DFT results

## Ru8Ag [I4/mmm]
PET-OMat-S (machine-learned potential) results
lowest q = 0 optical phonon frequency ν<sub>opt</sub> (minus sign if imaginary): -201.0 cm-1

## strontium zincate [R-3m, #166]
vdW-DF2 results
lowest q = 0 optical phonon frequency ν<sub>opt</sub> (minus sign if imaginary): 112.3 cm-1

## Co<sub>6</sub>NbTi<sub>5</sub> [Immm, #71]
SevenNet-l3i5 (machine-learned potential) results
remark: doubtful: it relaxed to a cell whose proportions differ from the given one's by over 8%
lowest q = 0 optical phonon frequency ν<sub>opt</sub> (minus sign if imaginary): 47.55 cm-1

## C<sub>2</sub>GeP<sub>4</sub> [Pn-3m, #224]
PET-OMat-S (machine-learned potential) results
lowest q = 0 optical phonon frequency ν<sub>opt</sub> (minus sign if imaginary): -217.4 cm-1